Calculated properties

Calculations on the gas-phase dissociation SnF4(PH3) → SnF4 + PH3 with CCSD(T)//ωB97X-D3(BJ) (remark: not checked against measurements) yield a BDE(0 K) of 0.51 eV.